Simulation summary

[r2SCAN] trigonal Na2LiRhH6 [P-3m1, #164], Ca-on-Na substitution, 1/6 substitution (remark: doubtful): net spin moment of the cell = 0.106 μB, largest spin moment on one atom = 0.011 μB